We ran TM on Al2SnSe [I-42d] and found that its effective mass of electrons is 0.34 m₀. We ran r2SCAN+D3(BJ) on C2Cl4N3P [#63] (-0.5% biaxial strain in the (001) plane) (remark: doubtful) and found that its effective mass of electrons is 4.31 m₀. We ran LDA on InSnCrF6 [P3] and found that its effective mass of electrons is 1.22 m₀. When rhombohedral BiAlO3 [R3c] (+1.2% uniaxial strain along [11-20]) is calculated with MS2, the effective mass of electrons is 0.36 m₀. When Y2ZnSiN4 [#121] is calculated with MS0, the effective mass of electrons is 0.26 m₀. We ran HSE06 on rhombohedral NbKO3 (+1.5% shear strain between [11-20] and [1-100]) and found that its effective mass of electrons is 0.74 m₀. When ScGaIn4N6 [#25] is calculated with v2-sregTM, the effective mass of electrons is 0.12 m₀. We ran mBEEF on HgAgRbTe2 [#119] and found that its effective mass of electrons is 0.12 m₀. When AgScSe2 [#164] is calculated with PBEsol, the effective mass of electrons is 0.40 m₀. When Nb2Pt3S8 [#164] is calculated with r2SCAN+D3(BJ), the effective mass of electrons is 0.99 m₀. When Cu3YLa2O6 [#12] (+3% biaxial strain in the (001) plane, other dimensions held) is calculated with LDA (remark: doubtful), the effective mass of electrons is 0.69 m₀. We ran r2SCAN+rVV10 on Sn2GeS6 [P-3m1] and found that its effective mass of electrons is 0.50 m₀.